- Al2SeS (#187): PBE+D3(BJ) bulk modulus B 33 GPa
- Zn4Sb2S (#123): PET-MAD-S 1.6 (machine-learned potential) bulk modulus B 61 GPa
- lead monoselenide (#225), on the lattice of PbS: r2SCAN bulk modulus B 83 GPa [observed: unstrained PbSe (cubic, Fm-3m): bulk modulus = 54 GPa (from single-crystal elastic constants)]
- Ga4BiAs2Sb (#25): PET-OMat-S (machine-learned potential) bulk modulus B 46 GPa
- cesium trichlorogermanate (#160): PET-OMAD-S (machine-learned potential) bulk modulus B 11 GPa
- bcc arsenic: LDA bulk modulus B 98 GPa [observed: As (R-3m): bulk modulus = 59 GPa]
- elemental silicon (#206): PBE bulk modulus B 84 GPa [observed: bulk modulus = 117 GPa (Si-III (bc8), pressure derivative fixed at 5, compression)]
- VNb2TaO8 (#10): MACE-MPA-0 (machine-learned potential) bulk modulus B 154 GPa
- Mg2HgZnO4 (#123): MACE-MPA-0 (machine-learned potential) bulk modulus B 136 GPa
- rock-salt stannous telluride (#225): PBEsol bulk modulus B 47 GPa [observed: bulk modulus = 42 GPa (rock-salt)]
- Pd8In3Sb (#187): MACE-MPA-0 (machine-learned potential) bulk modulus B 121 GPa
- Hf2ZrNbO8 (Amm2): SevenNet-l3i5 (machine-learned potential) bulk modulus B 167 GPa
- MgAg2Al (#225): r2SCAN bulk modulus B 92 GPa
- MgSnS3 (P1): MACE-MPA-0 (machine-learned potential) bulk modulus B 49 GPa
- diruthenium phosphide (#225): PBEsol bulk modulus B 268 GPa
- Pt4Pd2GeSi2 (#71): PET-OMat-S (machine-learned potential) bulk modulus B 172 GPa
- B2 ScAg (#221): vdW-DF-C09 bulk modulus B 96 GPa
- TaSiC2 (P3m1): PET-OMAD-S (machine-learned potential) bulk modulus B 210 GPa
- RuCuNi (#156): PET-OMat-S (machine-learned potential) bulk modulus B 198 GPa
- Nb3Al3C5 (#194): PET-MAD-S 1.6 (machine-learned potential) bulk modulus B 208 GPa
- MgCdHg3Te5 (#44): PET-OMat-S (machine-learned potential) bulk modulus B 33 GPa
- LiDy4ReCd2 (#166): SevenNet-l3i5 (machine-learned potential) bulk modulus B 51 GPa
- B5AlN4P2 (Cm): PET-OMat-S (machine-learned potential) bulk modulus B 112 GPa
- germanium: PBEsol bulk modulus B 68 GPa [observed: bulk modulus = 77.2 GPa (diamond, 298 K)]